Crystal, Space group, Functional, Result
(210) Al2Au5Zr surface, P4/mmm, DFT-r2SCAN, surface energy per unit area 1.1 J/m²
Cs3ScAs2O8, P-3m1, DFT-r2SCAN, average volume per atom 18 Å3/atom